Calculated properties

## monoclinic KNa3SiCN4 in Cm
LDA results
remark: doubtful: it includes the strain energy of another functional's geometry
mixing enthalpy with respect to C2/m K4SiCN4 and C2/m Na4SiCN4: 15.78 meV per atom

## monoclinic K2Na2SiCN4 in Cm
HSE results
remark: doubtful: it includes the strain energy of another functional's geometry
mixing enthalpy with respect to C2/m K4SiCN4 and C2/m Na4SiCN4: 45.38 meV per atom